First-principles data

[r2SCAN meta-GGA] Ta2Nb2AsP3 (C2), Si substituting for P (next to 4 Nb and 2 Ta), 8.33% Si: DOS near EF (about ±0.4 eV) = 0.223 states/eV per atom
[PET-OMAD-S (machine-learned potential)] Nb4CoSi (P4/mcc, No. 124): V/N = 15.6 Å³ per atom